First-principles data

With HSE06+D3, we obtain for C6H6N2O4S (Cc) (at p = 4.5 GPa) a longest distance from C to its first shell of neighbours of 1.440 Å and a change in volume of -14.97 %.